* Os1 Si2 V5 in P-4m2, No. 115: PBEsol lowest zone-centre optic mode frequency (negative when imaginary) 173.6 cm^-1
* Fe6 Ge6 Ti1 in Immm, No. 71: MACE-MPA-0 (machine-learned potential) lowest zone-centre optic mode frequency (negative when imaginary) 91.57 cm^-1
* Br1 I3 Mg4 S2 in Cm, No. 8: r2SCAN+D3(BJ)-ATM lowest zone-centre optic mode frequency (negative when imaginary) 51.19 cm^-1, ε∞ (isotropic average) 4.161, n∞ (orientational average) 2.040
* AgSbF4 in P4/mmm: PET-MAD-S 1.6+D3(BJ) (machine-learned potential) lowest zone-centre optic mode frequency (negative when imaginary) -172.1 cm^-1
* Ag4 Bi1 Pt4 in I4/mmm, No. 139: PET-OMat-S (machine-learned potential) lowest zone-centre optic mode frequency (negative when imaginary) 65.80 cm^-1
* Sc2TaC2 in C2/c: PET-MAD-S 1.6 (machine-learned potential) lowest zone-centre optic mode frequency (negative when imaginary) 135.1 cm^-1
* Sr4Ca2SnGeSe8 in C2/m: PET-OMat-S (machine-learned potential) lowest zone-centre optic mode frequency (negative when imaginary) -40.02 cm^-1
* orthopyroxene MgGeO3, biaxially strained by -1.5% in the (001) plane: PBEsol lowest zone-centre optic mode frequency (negative when imaginary) 55.03 cm^-1
* Al2 Ir2 Mn1 Rh1 Zr2 in P-4m2, No. 115: MACE-MPA-0 (machine-learned potential) lowest zone-centre optic mode frequency (negative when imaginary) 92.18 cm^-1
* Cr1 Ni3 Pt4 in I4/mmm, No. 139: PBEsol lowest zone-centre optic mode frequency (negative when imaginary) 85.42 cm^-1
* TiCo6Si5 in Cmmm: PBEsol lowest zone-centre optic mode frequency (negative when imaginary) -102.2 cm^-1
* In3Al4As4P3 in R3m: SevenNet-0 (machine-learned potential) lowest zone-centre optic mode frequency (negative when imaginary) 23.31 cm^-1
* C10H10Cl4N2Pt in C2/m, No. 12, pressure: 6 GPa: r2SCAN+D3(BJ) lowest zone-centre optic mode frequency (negative when imaginary) 79.59 cm^-1
* Nb6AlSnC2 in Fm-3m: PBEsol lowest zone-centre optic mode frequency (negative when imaginary) -82.00 cm^-1
* Cl6 Cu1 In1 Ti1 in P312, No. 149: PBEsol lowest zone-centre optic mode frequency (negative when imaginary) 26.71 cm^-1
* Ca1 Ce3 Se4 in Cmmm, No. 65: SevenNet-0 (machine-learned potential) lowest zone-centre optic mode frequency (negative when imaginary) 53.08 cm^-1
* Al1 N4 Sc1 Y2 in C2/m, No. 12: PET-OMat-S+D3(BJ) (machine-learned potential) lowest zone-centre optic mode frequency (negative when imaginary) 109.3 cm^-1
* Hg2 S3 Te1 Zn2 in Cm, No. 8: Stillinger-Weber (force field) lowest zone-centre optic mode frequency (negative when imaginary) 57.30 cm^-1
* F3 K2 Li1 Mo1 O3 in R3, No. 146: PET-OMat-S (machine-learned potential) lowest zone-centre optic mode frequency (negative when imaginary) 72.41 cm^-1
* As1 Rb3 S4 in I-43m, No. 217: PET-MAD-S 1.6 (machine-learned potential) lowest zone-centre optic mode frequency (negative when imaginary) 46.55 cm^-1
* Cd5 Hg1 S4 Te2 in P3m1, No. 156: MACE-MPA-0 (machine-learned potential) lowest zone-centre optic mode frequency (negative when imaginary) 18.06 cm^-1
* Ga4 La1 Mg1 in P6/mmm, No. 191: PET-OMAD-S (machine-learned potential) lowest zone-centre optic mode frequency (negative when imaginary) 26.16 cm^-1
* Hg3 Mg1 S1 Te3 in R3m, No. 160: PET-OMat-S (machine-learned potential) lowest zone-centre optic mode frequency (negative when imaginary) 16.52 cm^-1
* Cl6 Pb1 Si1 in Fm-3m, No. 225: PET-MAD-S 1.6 (machine-learned potential) lowest zone-centre optic mode frequency (negative when imaginary) -62.11 cm^-1
* Mo1 Nb2 V1 in P4/mmm, No. 123: PBEsol lowest zone-centre optic mode frequency (negative when imaginary) 119.6 cm^-1
* As1 In2 P5 Sb2 in I-4m2, No. 119: PBEsol lowest zone-centre optic mode frequency (negative when imaginary) 35.74 cm^-1
* CoPdSi in P4/nmm: PBEsol lowest zone-centre optic mode frequency (negative when imaginary) 128.1 cm^-1, reflectivity R(λ = 589 nm) 48.87 %, refractive index at a wavelength of 589 nm 3.906, absorption index k at 589 nm 2.547, refractive index at a wavelength of 193 nm 1.692, absorption index k at 193 nm 1.893
* Al1 Fe2 Rh2 Ti2 Zn1 in P-4m2, No. 115: PBEsol lowest zone-centre optic mode frequency (negative when imaginary) 126.3 cm^-1
* TiBi2FeO6 in R-3: PET-OMat-S (machine-learned potential) lowest zone-centre optic mode frequency (negative when imaginary) 78.81 cm^-1
* Ir3Cd7 in Im-3m: SevenNet-l3i5 (machine-learned potential) lowest zone-centre optic mode frequency (negative when imaginary) 27.96 cm^-1
* Sc3Cd2In in P4/mmm: PET-OMat-S (machine-learned potential) lowest zone-centre optic mode frequency (negative when imaginary) 79.91 cm^-1
* Mg2Sc2Pd3Pt9 in Fmm2: PET-OMAD-S (machine-learned potential) lowest zone-centre optic mode frequency (negative when imaginary) 88.80 cm^-1